Calculated properties

a-InGaZnO4 obtained at a quenching rate of 3 K ps⁻¹, Ga atom (bonded to 4 O; 3.49 Å from the defect) at an O vacancy (charge +2; the missing O was bonded to 3 In; nearest metals In at 2.2 Å, In at 2.3 Å, In at 2.4 Å, Zn at 2.8 Å and Ga at 3.4 Å) by DFT (r2SCAN) (remark: not checked against measurements; a learned potential made the glass; includes a lasting rearrangement of the glass; without the cell's charged background, about 0.2 eV higher per unit of positive charge; with the core hole its sign may differ) → Ga 1s binding energy shift in the initial-state approximation, relative to the Ga mean in the pristine film -0.43 eV, Ga 1s BE shift (initial state only, same atom, defective minus pristine) 0.01 eV